Simulation summary

Q: What does LAK on r2SCAN geometries give for an O atom (bonded to 1 In and 3 Zn at 1.95 to 2.16 Å) in a-InZnO (In:Zn = 1:2) (defect-free, quenched sample 6) (remark: such values missed their lab check; a learned potential made the glass)?
A: The C_Q(¹⁷O) is 1.93 MHz.

Q: What does HSE06 on r2SCAN geometries give for an O atom (bonded to 4 Zn; 2.82 Å from the defect) at an O vacancy holding one H (charge -1; as H on metal; the missing O was bonded to 2 Ga and 2 Zn; nearest metals Ga at 1.7 Å, Zn at 2.1 Å, Ga at 2.3 Å, Zn at 2.4 Å and Zn at 2.8 Å) in a-GaZnO (Ga:Zn = 1:1) (remark: such values missed their lab check; a learned potential made the glass; it may ionize in a larger cell; metals trap two of the electrons)?
A: The C_Q(¹⁷O) is -0.84 MHz.

Task: estimate the HSE06 on r2SCAN geometries result for an O atom (bonded to 3 In and 2 Zn; 3.06 Å from the defect) at an O vacancy holding one H (charge -1; as H on metal; the missing O was bonded to 1 In and 3 Zn; nearest metals Zn at 1.9 Å, Zn at 2.1 Å, Zn at 2.1 Å, In at 2.2 Å and Zn at 3.1 Å) in amorphous In-Zn oxide (In:Zn = 1:3) (remark: such values missed their lab check; a learned potential made the glass; it may ionize in a larger cell; metals trap two of the electrons, and in HSE06 such forms are almost never as stable as charge +1).
Answer: C_Q(¹⁷O) 1.84 MHz

Q: What does DFT-r2SCAN give for an O atom (bonded to 1 In and 3 Zn; 3.29 Å from the defect) at interstitial H (charge +1; as a hydroxyl; nearest metals Zn at 2.4 Å, Ga at 2.4 Å, In at 2.6 Å, In at 2.6 Å and In at 2.7 Å) in a-In–Ga–Zn–O with cation ratio In:Ga:Zn = 1:2:1 (remark: such values missed their lab check; a learned potential made the glass)?
A: The C_Q(¹⁷O) is -2.13 MHz and the η (EFG) is 0.65.

Q: What does DFT-r2SCAN give for an O atom (of a hydroxyl; neighbours In at 2.13 Å (which has 5 O), In at 2.14 Å (6 O); H at 0.977 Å; 0.98 Å from the defect) at interstitial H (charge +1; as a hydroxyl; nearest metals In at 2.6 Å, In at 2.8 Å, In at 2.8 Å, Ga at 3.3 Å and In at 3.6 Å) in amorphous In-Ga oxide (In:Ga = 2:1) (remark: such values missed their lab check; a learned potential made the glass)?
A: The C_Q(¹⁷O) is 7.32 MHz and the η (EFG) is 0.56.

Task: estimate the r2SCAN with semicore states result for an O atom (bonded to 2 Ga and 1 Zn at 1.81 to 1.93 Å) in a-In–Ga–Zn–O with cation ratio In:Ga:Zn = 1:3:2 (defect-free, quenched sample 6) (remark: such values missed their lab check; a learned potential made the glass).
Answer: C_Q(¹⁷O) 5.02 MHz

Task: estimate the DFT-r2SCAN result for an O atom (bonded to 3 In and 1 Ga; 3.58 Å from the defect) at interstitial H (charge +1; as a hydroxyl; nearest metals Ga at 2.2 Å, Zn at 2.4 Å, Zn at 2.6 Å, Ga at 2.9 Å and In at 2.9 Å) in a-In–Ga–Zn–O with cation ratio In:Ga:Zn = 2:1:3 (remark: such values missed their lab check; a learned potential made the glass).
Answer: C_Q(¹⁷O) 2.21 MHz and η (EFG) 0.88

Q: What does LAK on r2SCAN geometries give for an O atom (bonded to 3 In; 3.90 Å from the defect) at interstitial H (charge -1; as H on metal; nearest metals In at 1.8 Å, In at 2.1 Å, In at 3.1 Å, Ga at 3.3 Å and Ga at 3.3 Å) in a-InGaO (In:Ga = 1:1) (remark: such values missed their lab check; a learned potential made the glass; usually not the lowest form at this charge; includes a lasting rearrangement of the glass)?
A: The C_Q(¹⁷O) is 3.82 MHz.